low-density a-InGaZnO₄ model with ρ = 5.24 g·cm⁻³, Ga atom (bonded to 4 O at 1.81 to 1.90 Å) (the higher in coupling of 2 such), defect-free, melt-quenched sample 4 by HSE06 on r2SCAN geometries (remark: such values missed their lab check; a learned potential made the glass; the sign means little, as η is near 1) -> C_Q (e²qQ/h) of ⁷¹Ga 19.1 MHz